Formula	Symmetry	System	Functional	Remark	Result
orthorhombic copper germanide	-	Ta in dilute solid solution	r2SCAN meta-GGA	it replaces Cu; with a chemical potential of 0.0 eV for the replaced atom	heat of solution from its element 0.72 eV
β-tantalum oxynitride	P2₁/c, #14	Hᵢ	DD-RSH-CAM	-	transition level above valence band (+1/-1) 3.05 eV; transition level below conduction band (+1/-1) 0.34 eV